Calculated properties

reaction CoCp(CO)2* → CoCp(CO)* + CO* on Si-terminated CoSi2(111) precovered with 2.7 N(CH3)2 per nm², simulation cell of 1.49 nm² in the surface plane by harmonic transition-state theory on RPBE//rev-vdW-DF2 (remark: may be too fast, as any rise to the separated fragments isn't counted) → log10 of the reactive sticking probability at 300 °C, assuming no blocking by the layer -14.7
atomic I adsorbed on Co/Si-terminated CoSi(100) precovered with 1.3 iPr-amd per nm², 1.56 nm² cell, iPr-amd: N,N'-diisopropylacetamidinate by rev-vdW-DF2 → q_ads (Bader) -0.40 e, Δφ on adsorption 0.17 eV, highest harmonic vibrational frequency of the adsorbate 101 1/cm
reaction Ru(acac)2(CO)2* → Ru(acac)(CO)2* + acac* on Al-terminated RuAl(100) precovered with 22.3 Ru per nm², 1.61 nm² cell, acac: acetylacetonate by r²SCAN+rVV10//rev-vdW-DF2 (remark: the same calculation in rev-vdW-DF2 missed its lab check on clean surfaces' barriers; the program warned about an electronic state; the search may have missed a lower arrangement of the layer; the clean surface was searched harder than the layer; DFT didn't follow the whole path; it binds differently on the clean surface) → TS energy shift, covered minus clean surface, gas-referenced -1.59 eV
gaseous SnFCl2, name: dichlorofluorotin by G0W0@ωB97X-D3(BJ)//ωB97X-D3(BJ) (remark: not checked against measurements) → ionization energy of occupied level 7, counted from the highest, degenerate levels grouped 14.6 eV, ionization energy of occupied level 8, counted from the highest, degenerate levels grouped 14.7 eV, ionization energy of occupied level 9, counted from the highest, degenerate levels grouped 14.8 eV, ionization energy of occupied level 10, counted from the highest, degenerate levels grouped 15.0 eV, ionization energy of occupied level 11, counted from the highest, degenerate levels grouped 17.2 eV, ionization energy of occupied level 12, counted from the highest, degenerate levels grouped 17.7 eV
scandium- and hydrogen-doped tetragonal HfO₂ (space group P42/nmc) with Sc on 6.25% of the cation sites and H on 3.12% of the anion sites, zero pressure, one Hf₃₀Sc₂O₆₂H₂ SQS by DFT-PBEsol (remark: the same calculation in r2SCAN+rVV10 missed its lab check; the cell is held, and may deform if free) → average clamped static dielectric constant 64.4, lowest principal clamped static permittivity ε^S 19.4, median principal value of the static relative permittivity tensor, constant strain 83.6, maximum principal static dielectric constant, strain-clamped 90.2
reaction of Mo(CH₂CHCH₂)₄ with CH₃OH to form Mo(CH₂CHCH₂)₃(CH₃O) and CH₃CHCH₂ in the gas phase by PW6B95-D3(BJ)//ωB97X-D3(BJ) (remark: the same calculation in ωB97M-V missed its lab check on activation energies) → enthalpy barrier at 298 K with respect to the free reactants on the singlet potential energy surface 68.6 kJ mol⁻¹
HfO2 (Pca21), F on O's site next to a vacancy of O, charge 0, spin 1/2, on the O site with 3 Hf at a mean 2.10 Å and the O site with 4 Hf at a mean 2.18 Å, about C1 symmetry, nucleus: Hf with 6 O at 2.03 to 2.23 Å, 3.35 Å from the atom with the most spin by PBEsol on HSE06 geometries (remark: the electron may be partly the host's own) → net spin within the atom's Voronoi cell 0.102 electrons
AlN(10-10) surface with every topmost Al capped by one NH₂ and every topmost N by one H, C atom (in C3H10AlN2O; bonded to 3 H and C; one of 2 alike) of the adsorbed product of the step N-AlMe(OiPr)* + N2H4 → N-Al(OiPr)(NHNH2)* + CH4 (earlier: AlMe2(OiPr) monomer binds at N-H and loses Me as CH4), θ = 1.08 nm⁻² by PBEsol ΔSCF on r²SCAN+rVV10 geometries (remark: not checked against measurements; the product may have lower forms) → C 1s XPS chemical shift vs. C bonded to 3 H and one C in gaseous Me2Al(OiPr) -1.05 eV